Simulation summary

We ran r²SCAN+SOC on AuInSn in P2/m and found that its density of states within about 0.2 eV of the Fermi level is 0.354 states/eV per atom.
When Cd2SnSiSb4 in I-42m is calculated with HSE06, the density of states within about 0.2 eV of the Fermi level is 0.040 states/eV per atom.
We ran LDA on Pd2AuIn2 in P3m1 and found that its density of states within about 0.2 eV of the Fermi level is 0.397 states/eV per atom.
We ran r²SCAN+SOC on Pt2CoAl3 in P4/mmm ([110] axis strained by +1.5%, remaining dimensions unchanged) and found that its density of states within about 0.2 eV of the Fermi level is 0.485 states/eV per atom, its energy relative to the unstrained cell is 2.914 meV/atom and its uniaxial stress, positive in tension is 4.505 GPa.